{"compound": "In4Sb3P", "space_group": "No. 25", "system": "(1 0 0) facet", "method": "r²SCAN+rVV10", "surface energy γ [J m-2]": 0.6}
{"compound": "VO (vanadium monoxide)", "space_group": "No. 59", "system": "(2 0 1) facet", "method": "r2SCAN", "surface energy γ [J m-2]": 1.9}
{"compound": "W2SrBaO2N4", "space_group": "No. 7", "system": "(1 0 1) facet", "method": "r2SCAN", "remark": "may be polar", "surface energy γ [J m-2]": 1.8}
{"compound": "SnIn", "space_group": "No. 123", "system": "(1 1 0) facet", "method": "r²SCAN+rVV10", "surface energy γ [J m-2]": 0.5}
{"compound": "KNaTa2Si4O14", "space_group": "Pc", "system": "(110) surface", "method": "r2SCAN", "remark": "perhaps lowered by a distortion", "surface energy γ [J m-2]": 1.5}
{"compound": "GaMg3O", "space_group": "No. 221", "system": "(2 1 1) facet", "method": "PBEsol", "surface energy γ [J m-2]": 0.9}
{"compound": "BiLaOSe2", "space_group": "No. 129", "system": "(0 0 1) facet", "method": "r²SCAN+rVV10", "surface energy γ [J m-2]": 0.3}
{"compound": "Ti4O5N2", "space_group": "No. 2", "system": "(0 1 0) facet", "method": "r2SCAN", "surface energy γ [J m-2]": 1.1}